{"compound": "alpha-alumina", "system": "zinc-hydrogen pair (Zn_Al–H_i), charge +2, spin 1, about C1 symmetry, nucleus: Al with 6 O at 1.82 to 2.00 Å, 3.25 Å from the atom with the most spin", "method": "HSE06", "remark": "the isotropic part lacks core polarization", "principal ²⁷Al hyperfine value (smallest in size) [MHz]": -11.7, "principal ²⁷Al hyperfine value (middle in size) [MHz]": -13.2, "principal ²⁷Al hyperfine value (largest in size) [MHz]": -13.8}
{"compound": "Ge(111) surface with each topmost Ge atom bonded to one H atom", "system": "etch step (*Ge)GeH(OH)2 + HF(g) + H2O(g) → *GeH + GeHF(OH)2(g) + H2O(g) (HF breaking the last Ge-Ge back bond, with H2O as the proton's relay), computational cell spanning 1.25 nm² in the surface plane", "method": "r²SCAN+rVV10", "remark": "this method missed its lab check on barriers", "activation barrier (from the adsorbed state) [eV]": 1.72, "transition-state energy (relative to the separated reactants) [eV]": 0.51, "reverse barrier (from the adsorbed products) [eV]": 1.15, "overall barrier (largest rise from any state to a later one, desorption included) [eV]": 1.72}
{"compound": "the Si adatom on Ni/Si-terminated δ-Ni2Si(001)", "system": "ideal cut, lowest-energy termination", "method": "r²SCAN", "remark": "not checked against measurements; its lowest form is Ni vacancy plus Si adatom plus Ni adatom; this ideal face wouldn't be stable in equilibrium", "Vineyard attempt frequency (across [010]) [THz]": 9.0, "magnitude of the saddle's imaginary frequency (across [010]) [THz]": 2.8}
{"compound": "inward diffusion of B at the Rh(100) surface", "system": "1.7 B atoms/nm², from its most stable site up to 2.15 Å deep to that 2.15 to 4.3 Å deep", "method": "r²SCAN+rVV10 on rescaled rev-vdW-DF2 geometries", "remark": "not checked against measurements", "overall barrier (without zero-point energy) [eV]": 1.91}
{"compound": "amorphous In-Ga-Zn-O (In:Ga:Zn = 1:3:6)", "system": "O atom (bonded to 2 Ga and 1 Zn; 3.67 Å from the defect) at interstitial H (charge -1; as a hydroxyl; nearest metals Zn at 2.3 Å, Zn at 2.4 Å, Ga at 2.6 Å, Zn at 2.6 Å and In at 3.0 Å)", "method": "LAK on r²SCAN geometries", "remark": "such values missed their lab check; a learned potential made the glass; metals trap two of the electrons, and in HSE06 such forms are almost never as stable as charge +1; includes a lasting rearrangement of the glass", "quadrupole coupling C_Q of ¹⁷O [MHz]": 4.82}
{"compound": "aqueous-phase H2O2/HCl oxidation of the Si–Si bond in a Si(SiH3)2F-SiH3 cluster representing silicon", "system": "3 extra explicit H2O, preassociated etchant at 1 mol/L, concerted oxidation", "method": "ωB97M-V/C-PCM//B3LYP-D4", "remark": "this method missed its lab check", "Gibbs energy of the reactant complex relative to the separated reactants (25 °C) [kJ/mol]": 23.0, "Gibbs energy of the transition state relative to the separated reactants (2 Si-O bonds form, Si-Si breaks, O-O breaks and 2 H transfers, 25 °C) [kJ/mol]": 115.0, "Gibbs energy of the product complex relative to the separated reactants (25 °C) [kJ/mol]": -507.2}
{"compound": "amorphous In-Ga-Zn oxide (In:Ga:Zn = 1:3:2)", "system": "O atom (bonded to 2 In and 1 Zn; 3.81 Å from the defect) at interstitial H (charge -1; as a hydroxyl; nearest metals Ga at 2.5 Å, Zn at 2.5 Å, Zn at 2.6 Å, Ga at 2.7 Å and In at 2.9 Å)", "method": "HSE06 on r²SCAN geometries", "remark": "such values missed their lab check; a learned potential made the glass; metals trap two of the electrons, and in HSE06 such forms are almost never as stable as charge +1; includes a lasting rearrangement of the glass", "quadrupole coupling C_Q of ¹⁷O [MHz]": -4.22}
{"compound": "amorphous Ta3N5", "system": "reaction Ta-N + HCl → Ta-Cl + H-N of one molecule with one Ta-N bond, at one 1.94 Å bond picked for a low product, with the attacked Ta bonded to 5 N, and the leaving N to 3 Ta at angles of 100° and 102° to the bond, in the product", "method": "r²SCAN+rVV10", "remark": "a learned potential made the glass; other bonds change too; the molecule falls apart with no barrier; the attacked bond doesn't fully break", "Bader charge of the attacked Ta [e]": 2.62, "Bader charge of the leaving N [e]": -1.48, "Bader charge of the molecule's Cl [e]": -0.70, "Bader charge of the transferred H [e]": 0.46}
{"compound": "β-gallium oxide", "space_group": "C2/m, monoclinic", "system": "iron-sulfur pair (Fe_Ga–S_O), ground-state structure at each charge state q", "method": "DD-r²SCAN", "remark": "not checked against measurements", "relaxation volume (charge 0) [Å³]": 12.7}
{"compound": "NiAl", "space_group": "Pm-3m", "system": "V on Al's site at the antiphase boundary on (112), with a shift of 1/2[11-1]", "method": "r²SCAN", "remark": "not checked against measurements; the guest's magnetic state differs between sites", "segregation energy (on the site nearest the fault plane, negative if bound) [eV]": -0.361}
{"compound": "wz-GaN:Ca,Ge with 4.17% Ca and 4.17% Ge as percentages of all cation sites", "system": "zero external stress, random alloy modelled by one Ga44Ca2Ge2N48 SQS, no domain walls", "method": "r²SCAN", "remark": "not checked against measurements", "piezoelectric constant e33 [C/m²]": 0.75, "piezoelectric constant e31 [C/m²]": -0.40, "piezoelectric constant e15 [C/m²]": -0.30, "piezoelectric constant e31,f of a clamped film [C/m²]": -0.60}
{"compound": "thermal ALD of CuAl2 on Al/Cu-terminated θ-CuAl2(101) from [CuI]3, then Al(N(CH3)2)3, then H2", "system": "doses: 10 Pa for 2 s then 100 Pa for 10 s then 100 Pa for 10 s, with 5 s purges", "method": "a mean-field microkinetic model on r²SCAN+rVV10//rev-vdW-DF2 (worse than guessing on published processes)", "remark": "this model missed its lab check; growth may be false or begin too cold, as the functionals may put it too far downhill; growth from the precursor alone may be false; saturation is unsure, as dense layers rebuild the surface; unlimited, CVD-like growth from an endless supply of gas, off the film's composition", "net Al growth per cycle (300 °C) [atoms/nm²]": 39, "net Cu growth per cycle (300 °C) [atoms/nm²]": 140000, "net Al growth per cycle (400 °C) [atoms/nm²]": 3800, "net Cu growth per cycle (400 °C) [atoms/nm²]": 240000}
{"compound": "an O vacancy near the interface of amorphous Al2O3 on monolayer MoS2", "system": "6.2 Å into the amorphous Al2O3 from interface 1, at a site bonded to 3 Al, Fermi level at the VBM of monolayer MoS2, against O2 molecules", "method": "HSE06+D3(BJ)", "remark": "one site in one model; a nearby site is lower; a lower state of another sort isn't counted; includes a wider rearrangement of the stack; not converged with the cell's size; a lower structure may be missing; not checked against measurements", "formation energy (charge +2) [eV]": 1.16}
{"compound": "Si40O70 model of amorphous SiOₓ with x = 1.75", "system": "one triplet O2 molecule", "method": "transition-state theory on r²SCAN on r²SCAN+rVV10 geometries", "remark": "not checked against measurements; the glass is a bond-switching model; the search can miss sites where the gas takes an electron or reacts; may hold only below about 10^5 Pa; uncertain by an order of magnitude or more; a real film may be far more permeable", "log10 of the permeability in mol/(m s Pa) (dilute gas, 25 °C, median over 5 cells)": -32.2}
{"compound": "[Ta(H3SiO4)2(OH)4]⁻(aq)", "system": "octahedral, singlet, ligand bound by 2 O, protonated at O ×6; ligand, in any protonation state: silicate", "method": "ωB97M-V/SMD//B3LYP-D4 with no outer waters", "intrinsic atomic orbital charge on Ta [e]": 1.99, "mean intrinsic atomic orbital charge per H3SiO4 ligand [e]": -0.60, "mean intrinsic atomic orbital charge per hydroxide ligand [e]": -0.45, "intrinsic atomic orbital charge on the most positive H [e]": 0.428}
{"compound": "bare Co(0001)", "system": "ordered monolayer of the phosphonic acid C18H39O3P (R-PO(OH)2 → RPO3* + H2, R = octadecyl), 3.17 molecules per nm², 1 per cell", "method": "rev-vdW-DF2", "remark": "not checked against measurements", "reaction energy per molecule (from the uncoated surface and the gas, negative if favourable) [eV]": -2.65, "reaction energy per area (from the uncoated surface and the gas, negative if favourable) [eV/nm²]": -8.4, "work function of the uncoated surface [eV]": 5.23}
{"compound": "gas-phase reaction [InMe2Cl]2 → 2 InMe2Cl", "method": "a collision-limit estimate on CCSD(T)//PBE0-D3(BJ)", "remark": "not checked against measurements", "log10 of an upper bound on the high-pressure rate constant in s⁻¹ (200 °C)": 3.8, "log10 of an upper bound on the high-pressure rate constant in s⁻¹ (300 °C)": 6.4, "log10 of an upper bound on the high-pressure rate constant in s⁻¹ (400 °C)": 8.3}
{"compound": "rhombohedral Bi2Se3", "space_group": "R-3m", "system": "Sn on Bi's site", "method": "HSE06", "distance from the Sn atom to its nearest neighbour, Se (charge +1) [Å]": 2.68, "displacement of the Sn atom from the lattice site (charge +1) [Å]": 0.17, "distance from the Sn atom to its nearest neighbour, Se (charge -1) [Å]": 2.87, "displacement of the Sn atom from the lattice site (charge -1) [Å]": 0.03}
{"compound": "Nb2N", "space_group": "P-31m", "system": "Ir migration by the vacancy mechanism, on Nb's site, paired with a vacancy of Nb, rich limits set by the pure elements or spontaneous vacancies, ignoring other compounds", "method": "PBEsol on r²SCAN geometries", "remark": "the same calculation in r2SCAN missed its lab check; diffusion in real samples may be far faster", "activation energy of diffusion with equilibrium vacancies (Nb-rich) [eV]": 5.62, "activation energy of diffusion with equilibrium vacancies (N-rich) [eV]": 4.01}
{"compound": "Al2O3 on the Ga-terminated (001) face of GaAs", "system": "Ga dangling bond (backed by two As and one O) (charge +1; 1.1 Å into the GaAs from the interface; nearest its centre are Ga at 0.0 Å, O at 1.9 Å and As at 2.3 Å) in a stack", "method": "PBEsol on HSE06 geometries", "remark": "atoms' shifts narrowly missed their lab check; one small model of the interface", "initial-state Ga 2p binding-energy shift caused by the defect (one atom 4.0 Å from the defect's centre) [eV]": 0.22, "initial-state O 1s binding-energy shift caused by the defect (one atom 4.0 Å from the defect's centre) [eV]": 0.37, "initial-state As 3d binding-energy shift caused by the defect (one atom 4.1 Å from the defect's centre) [eV]": 0.22, "initial-state O 1s binding-energy shift caused by the defect (one atom 4.1 Å from the defect's centre) [eV]": 0.35, "initial-state Ga 2p binding-energy shift caused by the defect (one atom 4.1 Å from the defect's centre) [eV]": 0.27}
{"compound": "a free-standing (-111) film of 6 cation layers cut from monoclinic (P21/c) HfO2", "system": "with 2 H2O taken up on each face, doped with 2 Y for Hf and 1 O vacancy per 44 Å² cell, dopants in the second cation layer", "method": "r²SCAN+rVV10", "remark": "this method missed its lab check", "segregation energy from the film's middle (negative if favorable) [eV per Y]": -0.206}
{"compound": "monoclinic HfO2", "space_group": "P21/c", "system": "Ir on Hf's site, charge -2, spin 1/2, about C1 symmetry, nucleus: O with 1 Ir at 1.99 Å and 3 Hf at 2.11 to 2.25 Å, 1.99 Å from the atom with the most spin", "method": "HSE06", "remark": "this charge is never the stable one", "principal ¹⁷O hyperfine value (smallest in size) [MHz]": 1.49, "principal ¹⁷O hyperfine value (middle in size) [MHz]": 4.01, "principal ¹⁷O hyperfine value (largest in size) [MHz]": -25.8, "core-polarization part of the isotropic ¹⁷O hyperfine coupling [MHz]": 5.98}
{"compound": "an extra Mo atom in amorphous Hf2Si2O5N2", "system": "charge +2, mean over cells' lowest sites", "method": "r²SCAN", "remark": "a learned potential made the glass", "Bader charge of Mo [e]": 1.51, "net spin moment [μB]": 3}
{"compound": "AlH2(CH3) on aluminum-terminated D0₂₃-structured ZrAl3(110)", "method": "optB88-vdW//rev-vdW-DF2", "remark": "the same calculation in rev-vdW-DF2 missed its lab check", "adsorption energy (negative if bound) [eV]": -2.16, "formation energy (against Al(s), CH4(g) and H2(g)) [eV]": -0.75}
{"compound": "the reaction Ru(C2H5)Cp(CO)2* → RuCp(CO)2* + C2H5* on Ru(10-15) precovered with 8.9 O per nm²", "system": "1.69 nm² cell", "method": "harmonic transition-state theory on optB88-vdW//rev-vdW-DF2", "remark": "the same calculation in rev-vdW-DF2 missed its lab check on clean surfaces' barriers; the layer rearranges into a higher form than its reference, and a lower one may exist; the layer has a lower arrangement that the search missed; the program warned about an electronic state; the search may have missed a lower arrangement of the layer; may be too fast, as any rise to the separated fragments isn't counted", "log10 of the forward rate constant in s⁻¹ (200 °C)": 2.5, "log10 of the forward rate constant in s⁻¹ (300 °C)": 4.6, "log10 of the forward rate constant in s⁻¹ (400 °C)": 6.0}
{"compound": "EtSH adsorbed on hydroxylated monoclinic ZrO2(-111), with 2.3 terminal OH, 2.3 bridging OH and 2.3 H2O per nm²", "system": "coverage 0.75 per nm², intact", "method": "RPBE-D3//r²SCAN+rVV10", "remark": "not checked against measurements", "adsorption energy (negative if bound) [eV]": -0.81}
{"compound": "Cl-terminated Si(100)-(2×1) (one Cl per dimer atom)", "system": "C atom (in C4H11O3P; bonded to 2 H, C and P) of reacted BuPO3H2 (bonded to the surface, from which Cl came loose), surface concentration Γ = 0.42 nm⁻²", "method": "HSE06 ΔSCF on r²SCAN+rVV10 geometries", "remark": "its lab check passed, but had no case like this; other products may be lower", "core-level C 1s binding energy (from the vacuum level of the adsorbate-free surface, calibrated to one measured line) [eV]": 291.21}
{"compound": "perovskite-phase CaTiO3 with C occupying 1 of the Ti sites in 8 formula units", "system": "no residual stress, S.G. P1, a ≤ b ≤ c in the pseudocubic frame", "method": "GGA-PBEsol", "remark": "not checked against measurements; includes local shifts around the defects", "mean polar displacement of Ti along a [Å]": 0.027, "mean polar displacement of Ti along b [Å]": 0.031, "mean polar displacement of Ti along c [Å]": 0.077}
{"compound": "cation-codoped polar orthorhombic Hf0.5Zr0.5O2 containing Mg (6.25% of cation sites) and Ta (12.5% of cation sites)", "system": "zero stress, one Hf13Zr13Ta4Mg2O64 special quasirandom structure (SQS)", "method": "r²SCAN+rVV10", "effective coordination number of Mg": 6.2, "mean bond length of Mg [Å]": 2.146, "effective coordination number of O": 3.3, "mean bond length of O [Å]": 2.118}
{"compound": "clean 4H-SiC(11-20) after uptake of 11.2 HCl/nm²", "system": "reaction HCl(g) → HCl(surface, split or whole), simulation cell with a 1.07 nm² cross-section parallel to the surface", "method": "RPBE//r²SCAN+rVV10", "remark": "r2SCAN+rVV10 missed its lab check on metals; a rebuilt layer, which a real surface needn't reach", "mean reaction energy (from zero up to this coverage) [eV]": -1.83, "mean reaction energy (from 7.5 per nm² up to this coverage) [eV]": -0.16}
{"compound": "perovskite BaZrO3 with 2 Na substituting for Ba and 1 O vacancy per 8 formula units", "system": "energetically lowest arrangement found, zero-stress geometry, Pmm2, pseudocubic a ≤ b ≤ c (a shortest, c longest)", "method": "PBEsol on r²SCAN+rVV10 geometries", "remark": "this method missed its lab check", "optical permittivity along a": 4.70, "optical permittivity along b": 4.75, "optical permittivity along c": 4.62}
{"compound": "Y atom inserted into amorphous Cu50Ta50", "system": "relaxation started from the biggest holes in the network, averaged over sites", "method": "RPBE on r²SCAN geometries", "remark": "not checked against measurements; a learned potential made the glass; other atoms move most in some hops", "solution energy at the easiest hop's saddle (against bulk Y) [eV]": 2.40}